Ga1 K1 Te2 (C2) was studied in r²SCAN+rVV10, where its enthalpy of formation equals -0.83 eV atom⁻¹.

Ba16 Ni1 Si29 Zn2 (Pmm2) was studied in GGA-PBEsol, where its density equals 4.56 g/cm3, its decomposition energy (negative if stable) equals 25 meV/atom and its DOS(E_F) equals 0.49 per eV per atom.

Within r²SCAN with the gap of HSE06, with independent particles, Al3 Ga2 I9 S1 (P1̄) is found to have a k_film(193 nm) of 1.19 and a real part of the film's complex refractive index at 193 nm of 2.26.

Within r²SCAN, Be6 O8 Si1 (P4̄2m) (temperature: 300) is found to have a c-axis κ_lat at room temperature from first-principles Boltzmann transport (r²SCAN) of 107.69 W/(m K).